Q: What does one-shot HSE06 on r2SCAN+rVV10 orbitals and geometries give for a polar o-phase (Pca21) HfO<sub>2</sub> (101) film with 8 layers of metal ions and vacuum on both sides (polar axis along c, 1 O per surface replaced by 2 F each, per 36 Å² cell) (remark: this method missed its lab check; it may have no barrier to the lower form; only metastable; the k-mesh can miss a band edge)?
A: The ionization energy from the bulk VBM at the positive polar surface is 8.19 eV and the bulk-based ionization potential (IP) of the negative polar face is 10.54 eV.

Q: What does one-shot HSE06 on r2SCAN+rVV10 orbitals and geometries give for a polar o-phase (Pca21) ZrO<sub>2</sub> (111) film with 5 layers of metal ions and vacuum on both sides (bulk P along [001], HF surface density of 4 per 46 Å² on each of the two faces) (remark: this method missed its lab check; some molecules are loosely bound and turn easily; sensitive to the arrangement of H; the k-mesh can miss a band edge)?
A: The ionization energy from the bulk VBM at the positive polar surface is 7.33 eV and the bulk-based ionization potential (IP) of the negative polar face is 9.59 eV.

Q: What does r2SCAN+rVV10 give for a t-Hf<sub>0.5</sub>Zr<sub>0.5</sub>O<sub>2</sub> (100) slab in vacuum (P42/nmc, 8 cation layers) (layered order with alternate Hf and Zr planes, 3.6 × 3.6 × 5.2 Å reference cell for indices, +1.5% biaxial lattice strain, no surface passivation) (remark: not checked against measurements; the film left that phase as it relaxed, and what it became depends on the search; the k-mesh can miss a band edge)?
A: The two-surface average ionization energy (IE) is 6.08 eV, the E<sub>ea</sub> averaged over the two sides is 1.93 eV and the calculated E<sub>g</sub> (counting any surface states) is 4.15 eV.